Calculated properties

Q: What does HSE06+BSE give for Sr2BaSi3O9 in R3m?
A: The refractive index at 589 nm including excitonic effects is 1.937.

Q: What does PBEsol+D3(BJ) give for a (001)-oriented surface of TlKCl4 in I4_1/a (7.5 Å slab)?
A: The ionization potential (IP) is 7.5 eV.

Q: What does optB86b-vdW give for Al9Mn2Ba in P6/mmm (remark: doubtful: it includes the strain energy of another functional's geometry)?
A: The enthalpy of formation is -0.3 eV/atom.

Task: estimate the r²SCAN+rVV10 result for a neutral Ag antisite on the Al site (AgAl) (next to 4 Ag, 4 Al and 4 Mn) in Al3AgMn2 in P4/mmm (supercell size: 24 atoms, reference: pure elements) (remark: doubtful: it includes the strain energy of another functional's geometry).
Answer: formation enthalpy 0.6 eV